Task: estimate the transition-state theory on RPBE//r²SCAN+rVV10 result for the etch step (*Ge)2(*GeH)SiH + H2O(g) → (*Ge)2SiH(OH) + *GeH2 (H2O breaking the Si-Ge dimer bond) on Si0.5Ge0.5(100)-(2×1) with its dimer atoms each bearing one H (initial bond lengths at one Si site: Si–H 1.49 Å, Si–Ge 2.38, 2.39, 2.44 Å, cell area 1.22 nm²) (remark: r2SCAN+rVV10 missed its lab check on barriers; one random arrangement of the alloy).
Answer: log10 of the rate of crossing the barrier in s⁻¹ (from the gas at 1 Torr, per free site, 25 °C) -20.2, log10 of the rate of crossing the barrier in s⁻¹ (from the gas at 1 Torr, per free site, 250 °C) -10.4 and log10 of the rate of crossing the barrier in s⁻¹ (from the gas at 1 Torr, per free site, 600 °C) -5.0

Q: What does transition-state theory on rev-vdW-DF2//r²SCAN+rVV10 give for the etch step (*Si)GeH(OH)2 + HCl(g) → *SiH + GeHCl(OH)2(g) (HCl breaking the last Ge-Si back bond) on Si(111):H (1 H per top Si) (A_cell = 1.15 nm²) (remark: r2SCAN+rVV10 missed its lab check on barriers)?
A: The log10 of the rate of crossing the barrier in s⁻¹ (from the gas at 1 Torr, per free site, 25 °C) is -16.3, the log10 of the rate of crossing the barrier in s⁻¹ (from the gas at 1 Torr, per free site, 250 °C) is -8.4, the log10 of the rate of crossing the barrier in s⁻¹ (from the gas at 1 Torr, per free site, 600 °C) is -4.1, the log10 of the rate constant of crossing the barrier in s⁻¹ (from the adsorbed state, 25 °C) is -12.2, the log10 of the rate constant of crossing the barrier in s⁻¹ (from the adsorbed state, 250 °C) is -1.7 and the log10 of the rate constant of crossing the barrier in s⁻¹ (from the adsorbed state, 600 °C) is 3.8.

Task: estimate the transition-state theory on HSE06-D3(BJ)//r²SCAN+rVV10 with a CCSD(T) cluster correction result for the etch step (*O)2Si(CH3)2 + HCl(g) → (*O)2SiCl(CH3) + CH4(g) (HCl replacing CH3) on amorphous SiO2 functionalized with Si-CH3 at 4.1 groups per nm² (Si site with initial bond lengths Si-O 1.64, 1.65 Å and Si-C 1.84, 1.85 Å, breaking the 1.84 Å bond, 1.45 nm² cell) (remark: r2SCAN+rVV10 missed its lab check on barriers; may include the release of crowding strain; one patch of a glass that a learned potential made; one site of one small amorphous model).
Answer: log10 of the rate of crossing the barrier in s⁻¹ (from the gas at 1 Torr, per free site, 25 °C) -29.1, log10 of the rate of crossing the barrier in s⁻¹ (from the gas at 1 Torr, per free site, 250 °C) -15.6, log10 of the rate of crossing the barrier in s⁻¹ (from the gas at 1 Torr, per free site, 600 °C) -8.3, log10 of the rate constant of crossing the barrier in s⁻¹ (from the adsorbed state, 25 °C) -24.2, log10 of the rate constant of crossing the barrier in s⁻¹ (from the adsorbed state, 250 °C) -9.0 and log10 of the rate constant of crossing the barrier in s⁻¹ (from the adsorbed state, 600 °C) -0.9